Calculated properties

At the HSE06 level, the (10-11) surface of Mn2O6Zn (#162) (11.9 Å thick film) (remark: doubtful: it includes the strain energy of another functional's geometry) shows a surface energy of 0.5 J/m². At the PBEsol level, the (110) surface of Ge4La2PdRh (#38) (4.6 Å thick film) shows a surface energy of 1.3 J/m².